| Formula | System | Theory | Remark | Solution energy (taking up bixbyite Dy2O3 and giving off rutile TiO2) [eV per Dy] | Δ(E_vac,near − E_vac,far) on doping (faces near to and far from the dopants) [eV] |
|---|---|---|---|---|---|
| freestanding rutile-type TiO2 (P42/mnm) nanosheet with (110) faces and a thickness of 6 cation layers | 2×1 cell, bare, doped with 2 Dy for Ti and 1 O vacancy per 38 Å² cell, dopants in the outermost cation layer | r2SCAN+rVV10 | not checked against measurements; includes a lasting rearrangement of the host | 0.378 | -0.50 |